First-principles data

When CoPtH6 [R-3, #148] is calculated with DFT-LDA (remark: doubtful: it includes the strain energy of another functional's geometry), the formation energy is 0.03 eV/atom.
We ran r2SCAN meta-GGA on LiBa2AgP2 [P-6m2] and found that its formation energy is -1.00 eV/atom.
When A15 Ta3Ge [Pm-3n] is calculated with GGA-PBEsol, the formation energy is -0.20 eV/atom.
We ran GGA-PBEsol on In7P2As3Sb2 [R3m] and found that its formation energy is -0.13 eV/atom.